First-principles data

Within r²SCAN, Ta2V3Mn (space group P63/mmc) is found to have a formation enthalpy of -0.17 eV/atom. Cs3La3HfS8 (space group R-3m) was studied in r²SCAN+rVV10, where its formation enthalpy equals -2.11 eV/atom. Nb2Mn3Fe (space group P63/mmc) was studied in r²SCAN, where its formation enthalpy equals -0.03 eV/atom. Within r²SCAN, VRe2Se4 (space group P1) is found to have a formation enthalpy of -0.59 eV/atom. CsCuOsBr6 (space group P312) was studied in r²SCAN+rVV10, where its formation enthalpy equals -0.62 eV/atom. Within r²SCAN, Ba2SrPt4Sn3 (space group P-4m2) is found to have a formation enthalpy of -0.84 eV/atom. Within r²SCAN, ScAl2Si (space group I4/mmm) is found to have a formation enthalpy of -0.40 eV/atom. AgNb2S4 (space group P3m1) was studied in r²SCAN+rVV10, where its formation enthalpy equals -1.06 eV/atom. Sr2NiIrGe2 (space group Ibam) was studied in r²SCAN+rVV10, where its formation enthalpy equals -0.58 eV/atom. Mg6FeO8 (space group Fm-3m) was studied in r²SCAN+U, where its formation enthalpy equals -2.71 eV/atom. MnSnF6 (space group P312) was studied in r²SCAN+U, where its formation enthalpy equals -2.84 eV/atom. InHfTaO6 (space group P-31c) was studied in r²SCAN, where its formation enthalpy equals -2.92 eV/atom. Ba4GdPt3O12 (space group C2/m) was studied in r²SCAN, where its formation enthalpy equals -2.09 eV/atom. K2Sc2ZrSe6 (space group C2/m) was studied in r²SCAN+rVV10, where its formation enthalpy equals -1.82 eV/atom. Within r²SCAN+rVV10, CsInH (space group R-3m) is found to have a formation enthalpy of -0.29 eV/atom. Within r²SCAN, HgNi2S3 (space group P-3m1) is found to have a formation enthalpy of -0.40 eV/atom. Within r²SCAN, Ag4Au4Al (space group I4/mmm) is found to have a formation enthalpy of -0.12 eV/atom. RbTlCu2Se2 (space group Cmcm) was studied in r²SCAN+rVV10, where its formation enthalpy equals -0.52 eV/atom. Ca2Ir3PtGa4 (space group P-4m2) was studied in r²SCAN, where its formation enthalpy equals -0.74 eV/atom. Within r²SCAN, Ti2TaGe2 (space group P4/mbm) is found to have a formation enthalpy of -0.65 eV/atom. Cs2Cu3HfF12 (space group R-3m) was studied in r²SCAN+U, where its formation enthalpy equals -2.80 eV/atom. Within r²SCAN+rVV10, Sr2Y2Bi2P (space group I4/mmm) is found to have a formation enthalpy of -1.20 eV/atom. Within r²SCAN, Ni14GeAs (space group P4/mmm) is found to have a formation enthalpy of -0.06 eV/atom. Within r²SCAN+rVV10, KCePuS4 (space group Imma) is found to have a formation enthalpy of -1.94 eV/atom. Within r²SCAN, K2Cr2HAsO10 (space group P32) is found to have a formation enthalpy of -1.76 eV/atom. SrCa3Pt2 (space group Pmc21) was studied in r²SCAN, where its formation enthalpy equals -0.79 eV/atom. Within r²SCAN+rVV10, Ag2SbS3 (space group Imm2) is found to have a formation enthalpy of -0.15 eV/atom. Within r²SCAN, SrLa3Zn2 (space group P4/mmm) is found to have a formation enthalpy of -0.19 eV/atom. Within r²SCAN+rVV10, RbBaUSe4 (space group I4mm) is found to have a formation enthalpy of -1.69 eV/atom. Within r²SCAN+rVV10, TaNTe (space group R-3m) is found to have a formation enthalpy of -0.91 eV/atom. C5H8N6OS2 (space group P-1) was studied in r²SCAN+rVV10, where its formation enthalpy equals -0.14 eV/atom. Within r²SCAN, Mg3Rh2Ag (space group P4/mmm) is found to have a formation enthalpy of -0.42 eV/atom.